First-principles data

Within r2SCAN, vanadium (V, which isn't a vacancy) on Cu's site in Cu2O (space group Pn-3m) (remark: this charge state isn't settled) is found to have a Bader charge of the V atom (defect charge 0) of 1.06 e.
Vanadium incorporated on the In sublattice in ordered In0.5Al0.5P (space group P-4m2) was studied in r2SCAN, where its Bader charge of the V atom (defect charge +1) equals 1.38 e, its Bader charge of the V atom (defect charge 0) equals 1.32 e and its Bader charge of the V atom (defect charge -1) equals 1.19 e.